Calculated properties

[r2SCAN+U] ZnFeO2 (P-4m2, #115): bulk modulus = 139 GPa
[r2SCAN+U+rVV10] YBiCoO6 (P-1, #2): density = 7.07 g/cm³, energy above competing phases = 163 meV/atom
[r²SCAN] Nd2Tb4O8(O2) (C2/m, #12): energy of formation = -3.48 eV per atom
[HSE06] ZnBe5N4 (R3m): computed band gap = 3.44 eV
[r2SCAN+U] BaCr2ReO6 (P6322, #182): energy of formation = -2.31 eV per atom
[r²SCAN] MnAl2VSe5 (Pm, #6): energy of formation = -0.99 eV per atom
[r2SCAN+U] TiSi2O5 (P-1, #2): density = 3.00 g/cm³, energy above competing phases = 83 meV/atom
[r2SCAN+rVV10] Cu4CrSe5 (P-3m1): density = 6.03 g/cm³, energy above competing phases = 33 meV/atom, cohesive energy = 3.71 eV/atom, states at Fermi level = 0.43 per eV per atom